Calculated properties

CaSiGe (space group R3m), Sb_Ge, 12.5% Sb / DFT (r2SCAN) / density of states within about 0.4 eV of the Fermi level: 0.288 states/eV per atom
Pt2Bi3Sb (space group R-3) / DFT (PBE) / calculated band gap: 0.00 eV